{"formula": "Mg2Ru2O7", "sg": "I4122", "xc": "HSE06", "calculated band gap Eg [eV]": 1.64}
{"formula": "NiZr2O5", "sg": "P-1", "xc": "r²SCAN+U", "E_f [eV atom⁻¹]": -3.13}
{"formula": "monoclinic GaCuNi₃Ge₃", "sg": "Pm", "xc": "r²SCAN+rVV10", "E_f [eV atom⁻¹]": -0.20}
{"formula": "monoclinic AlIn₂O₄", "sg": "C2/m", "xc": "r2SCAN", "volume per atom [Å3/atom]": 15.6}
{"formula": "monoclinic TiHfBa₂S₆", "sg": "P2₁/c", "xc": "r²SCAN+rVV10", "D_calc [g/cm³]": 4.95, "energy relative to the most stable decomposition products [meV atom⁻¹]": 26, "E_coh [eV atom⁻¹]": 5.50}
{"formula": "(001) tetragonal Cu₂Mg₅As₄ surface", "sg": "P4̄m2", "xc": "r2SCAN", "specific surface energy [J/m^2]": 0.66}
{"formula": "Ca3MoO5", "sg": "C2/m", "xc": "HSE06", "calculated band gap Eg [eV]": 1.66}
{"formula": "(110) L21 InMnPd₂ surface", "xc": "r2SCAN", "vacuum work function [eV]": 4.43}
{"formula": "FeIn2AlO6", "sg": "P-6m2", "xc": "r²SCAN+U", "remark": "the magnetic order is undecided", "maximum magnetic moment on an individual atom [Bohr magnetons]": 3.86, "magnetisation μ0M [T]": 0.17, "ferromagnetic stabilization energy relative to the lowest competing magnetic order [meV per magnetic atom]": -203.8}
{"formula": "hexagonal PdLaSb", "sg": "P6₃mc", "xc": "r2SCAN", "B0 [GPa]": 83}
{"formula": "hexagonal SnSF₂", "sg": "P6̄m2", "xc": "r²SCAN+rVV10", "E_f [eV atom⁻¹]": -1.84}
{"formula": "BeZnP2", "sg": "Cmcm", "xc": "r2SCAN", "magnetization M [μB per atom]": 0.00}
{"formula": "CaAl2S4", "sg": "P2/c", "xc": "r2SCAN", "magnetization M [μB per atom]": 0.00}
{"formula": "monoclinic CoMgSb₆", "sg": "C2/c", "xc": "r²SCAN+rVV10", "E_f [eV atom⁻¹]": -0.09}
{"formula": "orthorhombic Sn₃TiSb₅", "sg": "Pmmm", "xc": "r²SCAN+rVV10", "E_f [eV atom⁻¹]": -0.08}
{"formula": "tetragonal CrAg₂Si", "sg": "P4mm", "case": "non-spin-polarized", "xc": "r2SCAN", "E_f [eV atom⁻¹]": -0.02}
{"formula": "(101) tetragonal WBeZn₂N₄ surface", "sg": "I4̄", "xc": "r2SCAN", "specific surface energy [J/m^2]": 1.57}
{"formula": "orthorhombic TiAl₂Te₅", "sg": "Cmcm", "xc": "r²SCAN+rVV10", "magnetization M [μB per atom]": 0.00}
{"formula": "monoclinic Os₂Mn₃Nb", "sg": "C2/m", "xc": "r2SCAN", "E_f [eV atom⁻¹]": -0.01}
{"formula": "triclinic Be₂Cu₂O₅", "sg": "P1", "xc": "r2SCAN", "volume per atom [Å3/atom]": 9.3}
{"formula": "Mo3O5", "sg": "C2/c", "xc": "r²SCAN+U", "volume per atom [Å3/atom]": 11.8}
{"formula": "trigonal MoNbZrS₅", "sg": "P3m1", "xc": "r²SCAN+rVV10", "D_calc [g/cm³]": 4.90, "energy relative to the most stable decomposition products [meV atom⁻¹]": 183, "E_coh [eV atom⁻¹]": 5.48, "total DOS at the Fermi energy [per eV per atom]": 0.43}
{"formula": "rhombohedral MnMo₂W₂", "sg": "R3̄m", "xc": "r2SCAN", "E_f [eV atom⁻¹]": 0.08}
{"formula": "monoclinic VGaO₃", "sg": "C2/m", "xc": "r²SCAN+U", "volume per atom [Å3/atom]": 10.5}
{"formula": "monoclinic Pt₃NiCoMo₂", "sg": "C2/m", "xc": "r2SCAN", "E_f [eV atom⁻¹]": -0.25}
{"formula": "monoclinic Sr₂TeO₅", "sg": "C2/c", "xc": "r2SCAN", "volume per atom [Å3/atom]": 14.8}
{"formula": "orthorhombic Pd₈Si", "sg": "Cmmm", "xc": "PET-MAD, harmonic, on a structure that the potential relaxed and DFT didn't", "minimum optical mode frequency at Γ from a machine-learning force field (MLFF, imaginary modes negative) [1/cm]": 66, "maximum phonon frequency at Γ from a machine-learned interatomic potential (no NAC) [1/cm]": 362, "lowest phonon frequency at cell-doubling wavevectors from a machine-learning potential (negative if imaginary) [1/cm]": -24, "largest imaginary phonon frequency from a machine-learning potential (given as negative, 0 if none) [1/cm]": -24, "phonon ω_max (MLIP) [1/cm]": 364}
{"formula": "orthorhombic ZnVZr", "sg": "Pmma", "xc": "r2SCAN", "E_f [eV atom⁻¹]": -0.17}
{"formula": "orthorhombic VSr₃O₆", "sg": "Cmc2₁", "xc": "HSE06", "calculated band gap Eg [eV]": 2.32}
{"formula": "Cr5Sn", "sg": "C2/m", "case": "double counting: fixed, bands: pbesol, kelvin: 600", "xc": "PBEsol+DMFT at 600 K with a fixed double counting", "share of the density of states projected onto magnetic ions at the poorer gap edge in dynamical mean-field theory (0 if there is no gap or a wide band sets it) [%]": 0.00}
{"formula": "orthorhombic In₃Ni₂Sc₄Si", "sg": "Pmc2₁", "xc": "r2SCAN", "calculated band gap Eg [eV]": 0.00}
{"formula": "TiSb2", "sg": "I4/mcm", "xc": "r2SCAN", "E_f [eV atom⁻¹]": -0.42}